Calculated properties

1. rhombohedral Cu3MoAsSe3 (R3m): HSE06 calculated band gap 1.3 eV
2. tetragonal Ta2OsIr4Pd (P4/mmm): r2SCAN shear modulus 190 GPa, Young's modulus 479 GPa
3. monoclinic Tl6HgTcP8O16F16 (C2/m): r²SCAN+rVV10 (remark: the magnetic order is undecided) largest atomic moment 3.43 μB, magnetisation 0.08 T, lead of parallel spins over the best other order 0.0 meV per magnetic atom
4. tetragonal Pd2W4O11Te2 (I4/mmm): r2SCAN formation energy -1.8 eV/atom